CHCOH on Ir(100) by rev-vdW-DF2 -> zero-point energy change on adsorption 0.09 eV, net Bader charge on the adsorbate -0.26 e, work function change on adsorption (one adsorbate per 1.19 nm²) -0.24 eV, highest harmonic wavenumber of the adsorbate 3557 cm-1
In-Ga-Zn oxide (amorphous, 10:1:1 metal atomic ratio), O atom (bonded to 3 In and 1 Ga; 3.76 Å from the defect) at an O vacancy (charge 0; the missing O was bonded to 4 In; nearest metals In at 1.4 Å, In at 2.1 Å, In at 2.2 Å, In at 2.5 Å and In at 3.8 Å) by r²SCAN (remark: not checked against measurements; a learned potential made the glass; it may ionize in a larger cell; with the core hole its sign may differ) -> initial-state O 1s binding-energy shift (relative to its element's mean in the defect-free film) 0.47 eV, initial-state O 1s binding-energy shift (relative to the same atom without the defect) 0.02 eV
non-crystalline In-Zn oxide of metal composition In:Zn = 2:1, O atom (bonded to 3 In and 1 Zn; 3.51 Å from the defect) at an O vacancy with one H 2.7 Å away (charge -1; as H on metal; the missing O was bonded to 3 In and 1 Zn; the metals nearest to the vacant site are In at 1.5 Å, In at 2.1 Å, Zn at 2.2 Å, In at 2.4 Å and In at 3.7 Å) by HSE06 on r2SCAN geometries (remark: such values missed their lab check; a learned potential made the glass; it may ionize in a larger cell; metals trap two of the electrons, and in HSE06 such forms are almost never as stable as charge +1) -> quadrupole coupling C_Q of ¹⁷O -1.38 MHz
self-trapped holes (a peroxide at charge +2) in amorphous In-Ga-Zn oxide (In:Ga:Zn = 5:1:3) by HSE06 (relaxed in HSE06) (remark: a learned potential made the glass; not checked against measurements, and a related check on crystals missed) -> standard deviation over sites at the top of the valence band of the transition level (+2/+1) 0.18 eV, standard deviation over sites at the top of the valence band of the transition level above valence band (+2/+1) 0.24 eV